Calculated properties

Within DFT (r2SCAN), a Zn atom (bonded to 4 O; 3.53 Å from the defect) at an O vacancy holding two H (charge 0; as two H on metals; the missing O was bonded to 2 In and 2 Zn; nearest metals Zn at 1.9 Å, In at 2.2 Å, In at 2.5 Å, Zn at 2.7 Å and Zn at 3.6 Å) in amorphous In-Zn mixed oxide with a molar In-to-Zn ratio of 1:5 (remark: not checked against measurements; a learned potential made the glass; with the core hole its sign may differ) is found to have an initial-state Zn 1s core-level binding energy shift relative to the Zn average in the defect-free film of -0.08 eV and an initial-state ΔBE(Zn 1s) vs. the same atom without the defect of 0.07 eV.
Cleavage fracture on a (100) plane decorated with Au_Mo substitutional defects in Mo (space group Im-3m, No. 229) (2.52 Au per nm² or 1 per 4 primitive cells of the plane, neutral cell, cut between atomic planes 1.58 Å apart) was studied in RPBE on rescaled r²SCAN geometries (remark: not checked against measurements; may be of another magnetic state), where its Griffith work of fracture after relaxation (both fracture surfaces together) equals 4.86 J m⁻².